Calculated properties

| Compound | Case | Functional | Remark | Result |
|---|---|---|---|---|
| gaseous B(vinyl)Cl2 | name: dichloro(vinyl)borane | binary-encounter-Bethe (BEB) theory on G0W0 levels//ωB97X-D3(BJ) | this method missed its lab check | peak electron-impact total ionization cross section (TICS) 13.5 Å² |
| gaseous SiMe2(NH2) | name: amidodimethylsilicon | binary-encounter-Bethe (BEB) theory on G0W0 levels//ωB97X-D3(BJ) | this method missed its lab check | peak electron-impact total ionization cross section (TICS) 13.1 Å² |
| gaseous InCp | name: (cyclopentadienyl)indium | binary-encounter-Bethe (BEB) theory on Hartree-Fock orbitals with an ωB97M-V threshold | this method missed its lab check | peak electron-impact total ionization cross section (TICS) 15.5 Å² |
| gaseous TiPh(OMe)3 | name: trimethoxo(phenyl)titanium | binary-encounter-Bethe (BEB) theory on G0W0 levels//ωB97X-D3(BJ) | not checked against measurements | peak electron-impact total ionization cross section (TICS) 33.4 Å²; electron energy at which the ionization cross section peaks 76 eV |